DFT results

Boltzmann equation in r2SCAN+U run on MoAlScO₆ [#60] finished: average κ_lat (r2SCAN+U, 300 K) = 4.34 W/m-K, proportion of κ_lat due to intermode phonon tunnelling at room temperature (Boltzmann transport, r²SCAN+U) = 19 %, smallest principal value of the lattice thermal conductivity tensor at room temperature from the Boltzmann transport equation with r²SCAN+U = 3.26 W/m-K, lattice thermal conductivity anisotropy κ_max/κ_min at room temperature (r2SCAN+U, BTE) = 1.61, mean phonon Γ/ω (r2SCAN+U, 300 K) = 2.5 %